DFT results

With HSE06-D3(BJ)//r2SCAN+rVV10, we obtain for the reaction [C3H7O]* + HfCl4 → Cl* + [C3H7O]HfCl3 at a full inhibitor layer of isopropanol (bound by iPrOH + OH* → C3H7O* + H2O; 5.0 per nm²) on amorphous HfO$_2$ with 6.7×10¹⁴ OH/cm² (1.19 nm² cell) (remark: not checked against measurements; one patch of a glass that a learned potential made; other bonds change too; the top may be a constrained point on the way into the layer) a transition-state energy (relative to the separated reactants) of 0.27 eV.

Calculations on the reaction Ru(tmm)(CO)3 → Ru(tmm)(CO)2* + CO (Ru(tmm)(CO)3 = tricarbonyl(trimethylenemethane)ruthenium) at a full inhibitor layer of (dimethylamino)trimethylsilane (bound by SiMe3(NMe2) + H* → SiC3H9* + C2H7N; 2.3 per nm²) on hydroxylated rutile SnO$_2$(110) carrying 4.7 terminal OH per nm² and 4.7 bridging OH per nm² (1.29 nm² cell, gas at 10 Pa) with transition-state theory on HSE06-D3(BJ)//r2SCAN+rVV10 (remark: not checked against measurements; from a constrained structure, not a true saddle; its electronic state is in doubt; sensitive to the slab's thickness; the final products' energy is unknown; with estimated vibrations) yield a log10 of the net rate per site in s⁻¹, ignoring competing reactions (150 °C) of -55.1, a log10 of the net rate per site in s⁻¹, ignoring competing reactions (250 °C) of -44.5 and a log10 of the net rate per site in s⁻¹, ignoring competing reactions (350 °C) of -37.3.

Calculations on the reaction Hf(MeCp)2Me2 → Hf(MeCp)Me2* + MeCp* (Hf(MeCp)2Me2 = dimethylbis(methylcyclopentadienyl)hafnium) on bare copper(111) (1.48 nm² cell) with r2SCAN+rVV10 (remark: the saddle may be that of another motion) yield a Hf-C distance at the transition state (a bond that the reaction breaks, shortest of 5) of 2.45 Å, a Hf-C distance at the transition state (a bond that the reaction breaks, longest of 5) of 4.51 Å and a lower bound on the transition state's imaginary frequency of 24 cm-1.

With transition-state theory on optB88-vdW//r2SCAN+rVV10, we obtain for HfCl4 adsorbed on a full inhibitor layer of acetic acid (bound by AcOH + OH* → C2H3O2* + H2O; 4.5 per nm²), less one molecule per cell, on hydroxylated m-ZrO$_2$(-111), bridging OH coverage 4.5 nm⁻² (1.33 nm² cell) (remark: not checked against measurements; with estimated vibrations) a Arrhenius activation energy of molecular desorption (250 °C) of 2.04 eV, a log10 of the rate constant of molecular desorption in s⁻¹ (150 °C) of -7.1, a log10 of the rate constant of molecular desorption in s⁻¹ (250 °C) of -2.4 and a log10 of the rate constant of molecular desorption in s⁻¹ (350 °C) of 0.8.

With r2SCAN+rVV10, we obtain for MoO2Cl2 adsorbed on a full inhibitor layer of acetic acid (bound by AcOH + OH* → C2H3O2* + H2O; 4.1 per nm²), less one molecule per cell, on OH-terminated a-MoO$_3$ (4.1 OH/nm²) as a model for molybdenum native oxide (1.46 nm² cell) (remark: a structure isn't fully relaxed; one patch of a glass that a learned potential made; the reference layer relaxed to a lower form) a shortest distance from the molecule's Mo to the surface's O of 2.36 Å, a height of the precursor's Mo above the undisturbed layer's top heavy atom of 0.6 Å and a net Bader charge of the adsorbed molecule of -0.02 e.

Calculations on HfCl4 adsorbed on a full inhibitor layer of pinacolborane (bound by HBpin + H* → BC6H12O2* + H2; 1.7 per nm²), less one molecule per cell, on amorphous Si$_3$N$_4$ with 4.3×10¹⁴ cm⁻² NH$_2$ and 4.3×10¹⁴ cm⁻² NH (1.16 nm² cell) with optB88-vdW//r2SCAN+rVV10 (remark: not checked against measurements; one patch of a glass that a learned potential made; the slab has a lower form) yield a molecular adsorption energy (negative if bound) of -2.04 eV.

Calculations on the reaction RuO4 → RuO3* + O* at a full inhibitor layer of ethanethiol (bound by EtSH → C2H5S* + ½ H2; 6.3 per nm²) on bare ruthenium(0001) (1.57 nm² cell, gas at 10 Pa) with transition-state theory on r2SCAN+rVV10 (remark: not checked against measurements; each molecule is taken to wait as the bound ion; from a constrained structure, not a true saddle; the adsorbed precursor is ionized, so this holds only at about one per cell; the inhibitors move aside, over an unknown barrier; the rate leaves out the wait in a deeper state, so may be far too fast; the top may be a constrained point on the way into the layer; with estimated vibrations) yield a log10 of the net rate per site in s⁻¹, ignoring competing reactions (150 °C) of -0.4, a log10 of the net rate per site in s⁻¹, ignoring competing reactions (250 °C) of 1.8 and a log10 of the net rate per site in s⁻¹, ignoring competing reactions (350 °C) of 2.8.

With transition-state theory on r2SCAN+rVV10, we obtain for the reaction C5H9O* + H2 → C5H10O + H* at a full inhibitor layer of pivalic acid (bound by tBuCOOH → C5H9O* + O* + ½ H2; 2.6 per nm²) on bare molybdenum(110) (1.54 nm² cell, gas at 10 Pa) (remark: this method missed its lab check on layers' densities and losses) a Arrhenius activation energy of desorption of the gaseous product (250 °C) of 2.40 eV, a log10 of the prefactor of desorption of the gaseous product in s⁻¹ (250 °C) of 19.1 and a log10 of the rate constant of desorption of the gaseous product in s⁻¹ (250 °C) of -4.0.

With transition-state theory on rev-vdW-DF2//r2SCAN+rVV10, we obtain for the reaction Hf(NMe2)4 → C8H23HfN4* + H* (by C-H scission, on the surface's metal atoms; Hf(NMe2)4 = tetrakis(dimethylamido)hafnium) at a full inhibitor layer of aniline (bound by aniline → C6H6N* + ½ H2; 3.5 per nm²) on W(110), with half a layer of O in threefold hollows (2×1) (1.70 nm² cell, gas at 10 Pa) (remark: not checked against measurements; a product has no bond to the surface, and might desorb; assumes that the H is carried off; with estimated vibrations) a log10 of the net rate per site in s⁻¹, ignoring competing reactions (150 °C) of -23.2, a log10 of the net rate per site in s⁻¹, ignoring competing reactions (250 °C) of -20.1 and a log10 of the net rate per site in s⁻¹, ignoring competing reactions (350 °C) of -18.0.

With r2SCAN+rVV10, we obtain for Si(NCO)4 adsorbed on SiOCH model surface of methylated a-SiO$_2$ (2.8 Si-CH$_3$/nm², 1.4 OH/nm²) (1.45 nm² cell) (remark: not checked against measurements; one patch of a glass that a learned potential made; the slab may have a lower form) a molecular adsorption energy (negative if bound) of -0.93 eV.

Calculations on the reaction Si2Cl6 → SiCl3* + SiCl3* at a full inhibitor layer of aniline (bound by aniline → C6H6N* + ½ H2; 4.5 per nm²) on bare TiN(100) (1.78 nm² cell) with r2SCAN+rVV10 (remark: other bonds change too; the inhibitors move aside, over an unknown barrier) yield a reacting Si-Si distance at the transition state of 3.63 Å and a reacting Si-Ti distance at the transition state of 2.85 Å.

With transition-state theory on r2SCAN+rVV10 (no better than guessing on published processes), we obtain for the initial uptake of B2H6 with no inhibitor on (2×1)-reconstructed Ge(100) with each dimer atom capped by a single H compared with amorphous SiO$_2$ bearing 4.1 OH/nm² (precursor at 10 Pa) (remark: this method missed its lab check on sticking probabilities; first steps on ideal surfaces, not a film's selectivity; one patch of a glass that a learned potential made; the slab has a lower form; this approach missed its lab check on selectivity; uptake on H-terminated Ge is rough) a log10 of the uptake rate on H-terminated Ge over that on SiO2 (400 °C) of -3.3, a log10 of the uptake rate on H-terminated Ge over that on SiO2 (500 °C) of -2.7 and a log10 of the uptake rate on H-terminated Ge over that on SiO2 (600 °C) of -2.3.